Calculated properties

Formula	Case	Functional	Remark	Result
clean (110) surface of molybdenum	F atom (bonded to 3 Mo of the surface; one of 4 alike) of reacted SF4 (split into S (on Mo) and 4 × F (on Mo)), at a coverage of 0.89/nm²	PBEsol ΔSCF on r2SCAN+rVV10 geometries	its lab check passed, but had no case like this; other products may be lower	core-level F 1s binding energy (from the Fermi level, calibrated to one measured line) 684.77 eV
clean (101) face of TiO2 in the anatase structure	F atom (bonded to Ti of the surface; F-surface Ti 1.81 Å) of reacted NF3 (split into NO (with O from the slab, with no bond to the surface) and 3 × F (on Ti)), at a coverage of 0.86/nm²	r2SCAN ΔSCF on r2SCAN+rVV10 geometries	its lab check passed, but had no case like this; other products may be lower	core-level F 1s binding energy (from the vacuum level of the adsorbate-free surface, calibrated to one measured line) 689.49 eV
fluorinated bixbyite In2O3(111), with 3.4 bridging F per nm²	F atom (in C5HF6O2; bonded to C; one of 6 alike) of reacted hexafluoroacetylacetone (enol) (split into C5HF6O2 (on In) and H (on O)), coverage 0.56 per nm²	HSE06 ΔSCF on r2SCAN+rVV10 geometries	its lab check passed, but had no case like this; other products may be lower	core-level F 1s binding energy (from the vacuum level of the adsorbate-free surface, calibrated to one measured line) 693.64 eV
clean AlN(10-10) surface	F atom (bonded to Al of the surface; the lower in binding energy of 2 such; one of 2 alike) of reacted hexafluorobutadiene (split into 3 × F (on Al) and C4F3 (on Al and N)), at a coverage of 1.08/nm²	PBEsol ΔSCF on r2SCAN+rVV10 geometries	its lab check passed, but had no case like this; other products may be lower	core-level F 1s binding energy (from the vacuum level of the adsorbate-free surface, calibrated to one measured line) 688.91 eV
non-crystalline Al2O3 layer over a non-crystalline InGaZnO4 underlayer	added F atom (bonded to 1 Al at 1.81 Å and 1 Ga at 1.91 Å with an angle of 120°; 0.9 Å into the amorphous Al2O3 from the interface) at an O vacancy with added F (charge +1; 0.9 Å into the amorphous Al2O3 from the interface) in a stack	r2SCAN ΔSCF on HSE06 geometries	atoms' shifts narrowly missed their lab check; one small model of the interface; includes a wider rearrangement of the stack; atoms move off their sites	core-level F 1s binding energy (on a scale that puts the mean O 1s line of the amorphous Al2O3 at 531 eV, calibrated to one measured line of each element) 686.62 eV
clean GaAs(110) surface	F atom (bonded to W; one of 6 alike) of intact adsorbed WF6, at a coverage of 0.74/nm²	PBEsol ΔSCF on r2SCAN+rVV10 geometries	its lab check passed, but had no case like this; less sure, as electrons probably drifted into a level that the hole pulls down	core-level F 1s binding energy (from the vacuum level of the adsorbate-free surface, calibrated to one measured line) 690.04 eV
(101)-oriented α-cristobalite SiO2 with a single-silanol surface concentration of 4.9 × 10¹⁴ cm⁻²	F atom (in F4H3N2W; bonded to W; accepting an H bond from O; one of 3 alike) of the adsorbed product of the step O-WF5* + N2H4 → O-WF4(NHNH2)* + HF (earlier: WF6 binds at O-H and loses F as HF), at a coverage of 0.61/nm²	PBEsol ΔSCF on r2SCAN+rVV10 geometries	its lab check passed, but had no case like this; the product may have lower forms	core-level F 1s binding energy (from the vacuum level of the adsorbate-free surface, calibrated to one measured line) 690.89 eV
fluorinated monoclinic HfO2(-111) surface (18.3 F/nm²)	surface F atom (bonded to Hf, and to Hf of the adsorbate; 0.4 Å above the adsorbate-free surface's top heavy atom) beside intact adsorbed Hf(NEtMe)4, at a coverage of 0.76/nm²	r2SCAN ΔSCF on r2SCAN+rVV10 geometries	its lab check passed, but had no case like this; the surface is metastable, as it has a lower form; a bond of the surface opens	core-level F 1s binding energy (from the vacuum level of the adsorbate-free surface, calibrated to one measured line) 692.01 eV